First-principles data

Compound	Space group	System	Theory	Remark	Result	measured
anti-NiAs-type rhodium monoboride (10-10)	-	5.8 Å film	DFT (PBEsol)	doubtful	density of states within about 0.2 eV of the Fermi energy 0.220 states/eV per atom	-
WCo (11-20)	P-6m2	4.0 Å film	DFT (r2SCAN)	doubtful: it includes the strain energy of another functional's geometry	specific surface energy 2.6 J m⁻²	-
InGaBAs3 (11-20)	P3m1	5.8 Å film	DFT (PBEsol)	-	E_vac − E_VBM 4.7 eV	-
MgZnO2	Pmn2_1	-	DFT (r2SCAN)	-	enthalpy of formation -2.2 eV/atom	-
wurtzite magnesium oxide (10-10)	P6_3mc	8.6 Å film	MS2	-	E_vac − E_VBM 5.5 eV	MgO (Fm-3m): ionisation energy = 6.7 eV (MIES)
WMoSi4	-	(010) surface slab, about 8 Å thick ({001} on the underlying tetragonal axes)	PW91	doubtful	density of states within about 0.2 eV of the Fermi energy 0.472 states/eV per atom	-
HfTiS4	P-3m1	As_{S} (next to 3 Ti), 1 in 16	hybrid DFT (HSE06)	doubtful: the step to a band edge, which was taken from another method's bands, may not hold here	calculated E_LUMO − E_HOMO 0.000 eV	-
ZnSiN2 (zinc silicon nitride)	R3m	Al_{Si}, 1 in 7	DFT (PBEsol)	-	energy of substitution -0.7 eV	-
Sn4TeS3	Pm-3m	-	DFT (r2SCAN)	doubtful	Hill shear modulus 30.82 GPa; Young's modulus (Voigt–Reuss–Hill average) 78.06 GPa; Poisson's ratio (Hill) 0.266; polycrystalline P-wave velocity 4.216 km s⁻¹; S-wave velocity of the polycrystalline material 2.379 km s⁻¹; θ_D from the mean sound velocity 263.8 K	-
Ti3NbAl2C2	P3m1	Cl_{C} (next to 6 Ti), 1 in 8	PET-OMAD-S (machine-learned potential)	-	energy of substitution 1.0 eV	-
TiCoSi	Pnma	(100) surface, 12.2 Å film	DFT (PBE)	-	work function φ 4.8 eV	-
SnGeS2	P2_1/m	2D slab, 1 layer	rev-vdW-DF2	-	enthalpy of formation -0.4 eV/atom	-
In3AsP2	Cc	-	GFN1-xTB (tight binding)	-	Hill shear modulus 21.36 GPa; Young's modulus (Voigt–Reuss–Hill average) 57.53 GPa; maximum zone-centre phonon frequency ω_max of the modelled cell 341.7 1/cm; Poisson's ratio (Hill) 0.347; H_V (empirical estimate) 3.225 GPa; polycrystalline P-wave velocity 4.295 km s⁻¹	-
antifluorite Na2S	Fm-3m	(110) surface, 11.6 Å film	revPBE+D3	-	E_vac − E_VBM 4.4 eV	-
ZrSeS2	Pm	2D slab, 1 layer	r²SCAN+D3(BJ)	-	enthalpy of formation -1.4 eV/atom	-
zinc blende aluminum nitride	-	-	PBE+D3	doubtful: it includes the strain energy of another functional's geometry	enthalpy of formation -1.4 eV/atom	AlN (hexagonal, P63mc): formation enthalpy = -318.2 kJ/mol, or -1.649 eV/atom
LiSi2N3 (1 1 0)	Cmc2_1	9.2 Å film	DFT (r2SCAN)	-	mean nearest-neighbour (NN) spacing 1.736 Å; extent of the slab's atomic coordinates along the surface normal 7.828 Å; minimum nearest-neighbour distance 1.633 Å	-
AsP	R3m	-	PET-OMAD-S+D3(BJ) (machine-learned potential)	-	Hill shear modulus 58.02 GPa; Young's modulus (Voigt–Reuss–Hill average) 139.6 GPa	-
BiSbSeTe2 (0 1 0)	Cm	8.5 Å film	DFT (PBE)	-	electron affinity (EA) 4.1 eV	-
CaMgRb2F6	Fm-3m	-	DFT (PBEsol)	-	mean clamped-ion dielectric constant 2.181; n_avg (long-wavelength limit, mean over directions) 1.477; signed birefringence (n_ε − n_ω) 0.000	-
C49 hafnium disilicide (1 1 0)	-	7.1 Å film	DFT (PBE)	-	work function φ 3.2 eV	HfSi2 (Cmcm): work function = 4.51 eV (298 K)
C15 ZrMo2	-	Nb_{Mo}, 6.25% Nb	DFT (r2SCAN)	-	density of states within about 0.4 eV of the Fermi energy 0.608 states/eV per atom	-
WMoS2Se2	Cm	2D slab, 5 layers	r²SCAN+D3(BJ)	-	electron affinity (EA) 4.2 eV	-
Cd3HgS4	P-43m	-	DFT (PBEsol)	-	θ_D from the mean sound velocity 201.0 K	-
GeSnO4 (0 1 0)	Cmmm	9.8 Å film	DFT (PBE)	doubtful: it includes the strain energy of another functional's geometry	specific surface energy 1.0 J m⁻²	-
Al3InAs4	P-43m	-	DFT (PBE)	-	enthalpy of formation -0.4 eV/atom	-
Ru11Rh	Amm2	V_{Ru}⁰ (site 8 of 8), 36-atom cell, Ru-rich	DFT (PBEsol)	-	E_f 3.2 eV	-
AgHF2 (silver bifluoride)	R-3m	-	DFT (PBE)	-	length of lattice vector a 3.847 Å; c-axis length 14.04 Å	-
α-TiNBr	Pmmn	sheet, 2 layers	DFT-LDA	-	electron affinity (EA) 6.0 eV	-
Mg3Cd	-	(111) surface slab, about 13 Å thick, with Li for the outermost Cd	DFT (PBEsol)	doubtful	density of states within about 0.2 eV of the Fermi energy 0.515 states/eV per atom	-
rock salt magnesium telluride	-	V_{Te}⁰, 54-atom cell, Te-rich	PET-MAD-S 1.6 (machine-learned potential)	-	E_f 2.4 eV	-
Cd5SeTe4	Cm	Sb_{Te} (site 3 of 4), 1 in 12	DFT (PBE)	-	energy of substitution 1.6 eV	-